{"formula": "cubic Mg2Sn (110)/tetragonal SnO2 (110) interface", "xc": "r2SCAN+rVV10", "W_sep [J/m2]": 2.09, "shortest interfacial contact distance [Å]": 2.04, "interfacial dipole energy [eV]": -1.35}